Computed values

Formula	Symmetry	Case	experimental value	Theory	Remark	Result
Sr$_{2}$Ag$_{3}$ZnAl$_{4}$	C222	substitutional Li on the Ag site (4-fold site), 1 in every 9 substituted	-	r²SCAN+SOC	-	density of states within about 0.4 eV of the Fermi level 0.434 states/eV per atom
Cr$_{3}$Se$_{4}$	P$\bar{1}$	-	Cr3Se4 (C2/m): ordered moment 3 μB (for Cr, 4.2 K, Cr II site)	DFT (r2SCAN)	-	density of states within about 0.4 eV of the Fermi level 0.256 states/eV per atom; largest spin moment on one atom 3.338 μB
full-Heusler Co$_{2}$FeAl	-	substitutional Ag on the Co site, 6.25% Ag doping	-	DFT (r2SCAN)	-	density of states within about 0.4 eV of the Fermi level 0.256 states/eV per atom; spin polarisation near the Fermi level 33.30 %; net spin moment of the cell 42 μB; largest spin moment on one atom 3.019 μB
Sc$_{5}$Sn$_{3}$	P6$_{3}$/mcm	substitutional Ge on the Sn site, 1 in every 12 substituted	-	r²SCAN+SOC	-	density of states within about 0.4 eV of the Fermi level 0.661 states/eV per atom
MnFe$_{8}$Pt$_{3}$	Cmmm	-	-	hybrid DFT (HSE06)	not the ground state	density of states within about 0.4 eV of the Fermi level 0.369 states/eV per atom; spin polarisation near the Fermi level -58.49 %; largest spin moment on one atom 3.966 μB
CuMnRhSe$_{4}$	Imma	-	-	hybrid DFT (HSE06)	not the ground state	density of states within about 0.4 eV of the Fermi level 0.253 states/eV per atom; spin polarisation near the Fermi level 70.01 %; largest spin moment on one atom 3.900 μB
Y$_{2}$Pt$_{2}$Bi	P4/mbm	substitutional Lu on the Y site, 1 in every 12 substituted	-	DFT (PBEsol)	doubtful	density of states within about 0.4 eV of the Fermi level 0.412 states/eV per atom
BaIr4In6	I-42m	-	-	r²SCAN+SOC	-	density of states within about 0.4 eV of the Fermi level 0.629 states/eV per atom
Ba$_{2}$CaMgN$_{8}$	C2	-	-	OFR2	-	density of states within about 0.4 eV of the Fermi level 0.515 states/eV per atom
Si$_{8}$C$_{7}$Ge	Pmm2	neutral vacant C site (site 3 of 5), supercell of 32 atoms	-	DFT (r2SCAN)	-	density of states within about 0.4 eV of the Fermi level 0.089 states/eV per atom
Sc6NiGa2	P-62m	neutral Sc interstitial, 27-atom cell	-	DFT (r2SCAN)	doubtful: a missing or small moment may come from starting with too little spin, or none	density of states within about 0.4 eV of the Fermi level 0.935 states/eV per atom; spin polarisation near the Fermi level 4.22 %; net spin moment of the cell 0.822 μB; largest spin moment on one atom 0.348 μB
CrCuAl$_{2}$	P4/mmm	substitutional vanadium on the Cr site, 1 in every 8 substituted	-	hybrid DFT (HSE06)	-	density of states within about 0.4 eV of the Fermi level 0.298 states/eV per atom; spin polarisation near the Fermi level 2.30 %; net spin moment of the cell 25.28 μB; largest spin moment on one atom 3.519 μB
Zr$_{2}$TiIn	P4/mmm	-	-	r²SCAN+SOC	-	density of states within about 0.4 eV of the Fermi level 1.047 states/eV per atom
Hf3Ni4Ge2Si2	C2/m	-	-	DFT (r2SCAN)	-	density of states within about 0.4 eV of the Fermi level 0.338 states/eV per atom
Y8C3NS4	R-3m	Te substituting for S (site 2 of 2), 1 in 8	-	r²SCAN+rVV10+SOC	-	density of states within about 0.4 eV of the Fermi level 0.149 states/eV per atom
A15 Nb$_{3}$Au	-	-	-	OFR2	-	density of states within about 0.4 eV of the Fermi level 1.186 states/eV per atom
Ag$_{12}$Zn$_{3}$Ga	P4/mmm	neutral vacant Ag site (site 4 of 5), supercell of 32 atoms	-	DFT (r2SCAN)	-	density of states within about 0.4 eV of the Fermi level 0.271 states/eV per atom
Ga$_{3}$AlN$_{3}$As	Cm	neutral F interstitial defect, supercell of 32 atoms	-	HSE12s	-	density of states within about 0.4 eV of the Fermi level 0.045 states/eV per atom
VWRu6	P-6m2	neutral V-on-Ru antisite (site 1 of 2), 24-atom cell	-	HSEsol	-	density of states within about 0.4 eV of the Fermi level 0.734 states/eV per atom
Ir$_{3}$Rh$_{2}$Cu$_{2}$	Imm2	-	-	hybrid DFT (HSE06)	-	density of states within about 0.4 eV of the Fermi level 0.762 states/eV per atom
LaCoIrGe$_{2}$	I$\bar{4}$m2	neutral Co on the Ge site, supercell of 25 atoms	-	N12	-	density of states within about 0.4 eV of the Fermi level 0.743 states/eV per atom; spin polarisation near the Fermi level -8.42 %; net spin moment of the cell 0.908 μB; largest spin moment on one atom 0.838 μB
Sr$_{2}$RuCoSi$_{2}$	P$\bar{4}$m2	-	-	DFT (PBEsol)	-	density of states within about 0.4 eV of the Fermi level 0.586 states/eV per atom
Co$_{2}$Ga$_{3}$Sn	Fmm2	-	-	BEEF-vdW	-	density of states within about 0.4 eV of the Fermi level 0.682 states/eV per atom
HfZr$_{4}$TiN$_{6}$	P3m1	-	-	BEEF-vdW	-	density of states within about 0.4 eV of the Fermi level 0.351 states/eV per atom
Hf$_{2}$CSn	R$\bar{3}$m	neutral Hf self-interstitial, supercell of 28 atoms	-	DFT (r2SCAN)	-	density of states within about 0.4 eV of the Fermi level 0.422 states/eV per atom
LiMoOsAl	F$\bar{4}$3m	substitutional In on the Al site, 1 in every 8 substituted	-	v2-sregTM	-	density of states within about 0.4 eV of the Fermi level 0.214 states/eV per atom
Cu5AlP	P4/mmm	Te substituting for P, 1 in 4	-	r²SCAN-L	-	density of states within about 0.4 eV of the Fermi level 0.323 states/eV per atom
WAlO$_{4}$	Cmmm	substitutional B on the O site (next to 1 Al and 2 W), 6.25% B doping	-	DFT (LDA)	-	density of states within about 0.4 eV of the Fermi level 0.142 states/eV per atom
Mg$_{3}$RuPd$_{2}$Ge$_{3}$	P$\bar{6}$2m	-	-	SOGGA	-	density of states within about 0.4 eV of the Fermi level 0.427 states/eV per atom
Au$_{5}$Sn$_{2}$Sb$_{2}$	C2/m	neutral vacant Sn site, supercell of 27 atoms	-	HISS	-	density of states within about 0.4 eV of the Fermi level 0.322 states/eV per atom
HfZr6In	P-6m2	Ta substituting for Zr (site 1 of 2), 5.56% Ta	-	DFT (LDA)	-	density of states within about 0.4 eV of the Fermi level 1.055 states/eV per atom
MgMo$_{4}$Ir$_{5}$	P4/mmm	neutral vacant Ir site (site 3 of 3), supercell of 40 atoms	-	TM	-	density of states within about 0.4 eV of the Fermi level 0.674 states/eV per atom